3-atom Cu cluster on CH3-terminated Si(111), with one CH3 per top-layer Si atom, putative global minimum, unreacted with the surface
functional: r2SCAN+rVV10
remark: this method missed its lab check; may include a change of the surface itself
energy per atom relative to the bulk metal: 2.48 eV
mean adsorption energy per atom relative to free atoms (positive = exothermic): 1.66 eV

pseudomorphic Zn film on Ag(100)
functional: r2SCAN+rVV10
misfit strain ε_m, bcc (100) reference at equal volume per atom (tensile positive): -5.6 %